{"compound": "Cd2HgZnS4 (cadmium mercury zinc sulfide)", "space_group": "P3m1, No. 156", "method": "rMS-RPBEl", "hole eff. mass (directional harmonic avg.) [m_e]": 0.317}
{"compound": "SrSb2 (strontium antimonide)", "space_group": "P2_1/m, No. 11", "method": "vdW-DF-cx", "atomic volume [A^3/atom]": 31.4}
{"compound": "LiMg2GaS4 (lithium magnesium gallium sulfide)", "space_group": "I-42m, No. 121", "method": "PBEsol+D3", "hole eff. mass (directional harmonic avg.) [m_e]": 0.691}
{"compound": "CaPd2Sb (calcium palladium antimonide)", "space_group": "R-3m, No. 166", "method": "DFT (PBEsol)", "bulk modulus B_0 [GPa]": 58}
{"compound": "HfZrTa2Si2", "space_group": "Fmm2", "method": "vdW-DF3-opt2", "formation energy from the elements [eV atom⁻¹]": -0.65}
{"compound": "Ba2ZnF6 (barium zinc fluoride)", "space_group": "P-3m1, No. 164", "method": "DFT (r2SCAN)", "formation energy from the elements [eV atom⁻¹]": -3.67}
{"compound": "RhIr2 intermetallic", "space_group": "I4/mmm, No. 139", "system": "on the lattice of RhCu2", "method": "r2SCAN+rVV10", "computed band gap [eV]": 0.00}
{"compound": "KNaMg2Si4O10F2", "space_group": "C2/m, No. 12", "system": "-1.5% uniaxial strain along [100]", "method": "HSEsol", "computed band gap [eV]": 7.19}
{"compound": "SrPtZn", "space_group": "P63/mmc", "method": "hybrid DFT (HSE06)", "remark": "without LO-TO splitting", "highest optical phonon frequency at Γ [1/cm]": 190}
{"compound": "AgRhS2 (silver rhodium sulfide)", "space_group": "P-3m1, No. 164", "method": "r2SCAN+D3(BJ)-ATM", "atomic volume [A^3/atom]": 17.0}
{"compound": "MgZn3O4 (magnesium zinc oxide)", "space_group": "I4/mmm, No. 139", "method": "MACE-MPA-0 (machine-learned potential)", "formation energy from the elements [eV atom⁻¹]": -1.79}
{"compound": "K2ZnO2 (potassium zinc oxide)", "space_group": "I4/mmm, No. 139", "method": "DFT (LDA)", "atomic volume [A^3/atom]": 18.0}
{"compound": "GaRh3", "space_group": "I4/mmm", "method": "PBEsol+DMFT", "largest persistent d-electron local moment in the paramagnet [Bohr magnetons]": 0.117, "maximum instantaneous local moment of a d shell [Bohr magnetons]": 1.283, "quasiparticle mass renormalization": 1.182}
{"compound": "Ga4AlAs3N2", "space_group": "C2, No. 5", "system": "at 4 GPa", "method": "PET-OMAD-S (machine-learned potential)", "lowest zone-center optical phonon frequency (negative if imaginary) [1/cm]": 103.0}
{"compound": "InAl4N2As3", "space_group": "I-4m2, No. 119", "system": "on the lattice of GaAl4N2As3", "method": "TASK", "DOS near E_F (about ±0.2 eV) [states/eV per atom]": 0.075}
{"compound": "Zn2Al intermetallic", "space_group": "Cmmm, No. 65", "system": "on the lattice of Ag2Al", "method": "hybrid DFT (HSE06)", "computed band gap [eV]": 0.00}
{"compound": "Ta3Al5 intermetallic", "space_group": "Cmmm, No. 65", "method": "DFT (r2SCAN)", "DOS near E_F (about ±0.2 eV) [states/eV per atom]": 0.440}
{"compound": "Sn2Pb3Se2Te3", "space_group": "R3m, No. 160", "system": "-2.4% uniaxial strain along [1-100]", "method": "PBEsol0", "computed band gap [eV]": 0.62}
{"compound": "Cd3SnSe4 (cadmium tin selenide)", "space_group": "I-42m, No. 121", "method": "HSEsol", "remark": "without LO-TO splitting", "highest optical phonon frequency at Γ [1/cm]": 181}
{"compound": "SrMgAg2Ga2 intermetallic", "space_group": "P-3m1, No. 164", "method": "optB88-vdW", "atomic volume [A^3/atom]": 22.1}
{"compound": "Y3LuO6 (yttrium lutetium oxide)", "space_group": "P3m1, No. 156", "method": "MACE-MPA-0 (machine-learned potential)", "arithmetic mean of the Voigt and Reuss shear moduli [GPa]": 46.69, "Young's modulus (Voigt–Reuss–Hill average) [GPa]": 126.9, "elastic modulus C11 [GPa]": 254.3, "elastic modulus C12 [GPa]": 144.2, "elastic modulus C13 [GPa]": 104.1, "elastic modulus C33 [GPa]": 177.1}
{"compound": "CdZn3Se4 (cadmium zinc selenide)", "space_group": "R3m, No. 160", "system": "-1.2% biaxial strain in the (11-20) plane", "method": "hybrid DFT (HSE06)", "out-of-plane strain ε_⊥ for the (11-20) orientation [%]": 0.998}
{"compound": "NbMoSi4C6", "space_group": "Pmm2", "method": "SCAN", "DOS near E_F (about ±0.4 eV) [states/eV per atom]": 0.270}
{"compound": "VMn2 intermetallic", "space_group": "I4/mmm, No. 139", "method": "revTPSS", "formation energy from the elements [eV atom⁻¹]": -0.11}
{"compound": "CsKRb2Te2 (cesium potassium rubidium telluride)", "space_group": "P-3m1, No. 164", "method": "DFT (r2SCAN)", "atomic volume [A^3/atom]": 43.3}
{"compound": "Mg2SiO4", "space_group": "P-3m1, No. 164", "method": "DFT (r2SCAN)", "volumetric mass density [g/cm³]": 3.202, "average nearest-neighbour interatomic distance [angstrom]": 1.768, "cell parameter a [angstrom]": 5.939, "unit-cell edge length c [angstrom]": 4.777, "average distance from the Mg site to its 6 nearest neighbors [angstrom]": 2.109, "measured": "Mg2SiO4 (forsterite, Pnma): density 3.22 g/cm³ (theoretical density)"}
{"compound": "Sr2Fe2OSe2F2", "space_group": "I4/mmm, No. 139", "method": "hybrid DFT (HSE06)", "atomic volume [A^3/atom]": 17.6}
{"compound": "Ge3Sn", "space_group": "P-4m2", "method": "optB88-vdW", "formation energy from the elements [eV atom⁻¹]": 0.03}
{"compound": "Al2BP3", "space_group": "P3m1", "system": "+2% uniaxial strain along [0001]", "method": "DFT (r2SCAN)", "atomic volume [A^3/atom]": 17.8}
{"compound": "BTaO4", "space_group": "F-43m, No. 216", "method": "vdW-DF3-opt1", "lowest zone-center optical phonon frequency (negative if imaginary) [1/cm]": -50.90}
{"compound": "LaRuAsO", "space_group": "P4/nmm, No. 129", "method": "DFT (LDA)", "atomic volume [A^3/atom]": 17.3}
{"compound": "Hf3S2Se2Te2", "space_group": "P3m1", "method": "r2SCAN+D3(BJ)", "atomic volume [A^3/atom]": 26.0}